Computed values

Q: What does revPBE give for magnesium bismuth titanium oxide (MgBi2TiO6) (R-3)?
A: The hole mass (harmonic mean over directions) is 1.146 m_e.

Task: estimate the PBEsol result for Mg3SeTe2 (P3m1).
Answer: hole mass (harmonic mean over directions) 0.548 m_e